ordered PbS₀.₇₅Se₀.₂₅ (No. 2), As_Se, 1 in 4
functional: HSE12s
calculated maximum gap around the Fermi energy: 0.355 eV
calculated HOMO-LUMO gap: 0.000 eV